First-principles data

SrCrF$_{6}$ (Fm$\bar{3}$m); SCAN+rVV10; average DOS within approximately ±0.2 eV of the Fermi level 0.971 states/eV per atom; spin polarization near the Fermi level 100 %; largest on-site spin moment 1.983 μ_B